DFT results

HgAt2 [P42/nmc] / HSE06+D3(BJ) / calculated widest gap near the Fermi level 1.127 eV / calculated gap between filled and empty levels 1.127 eV
beta-CaB2H8 [P42/m], neutral vacancy on the H sublattice (site 3 of 3), supercell of 44 atoms / r2SCAN meta-GGA / calculated widest gap near the Fermi level 2.801 eV / calculated gap between filled and empty levels 1.731 eV
Li2SrSiO4 [I-42m], neutral antisite Si on the Li sublattice, supercell of 32 atoms / DD-r2SCANH / calculated widest gap near the Fermi level 3.968 eV / calculated gap between filled and empty levels 3.968 eV / net spin moment of the cell 1 μB / largest spin moment on one atom 0.261 μB
Ag2MnSnS4 [I-4], substitutional Ga impurity at the Sn site, substituted fraction x = 1/4 / r2SCAN meta-GGA / calculated widest gap near the Fermi level 1.117 eV / calculated gap between filled and empty levels 0.000 eV; vs experimental value: undoped Ag2MnSnS4 (monoclinic): band gap = 2.0 eV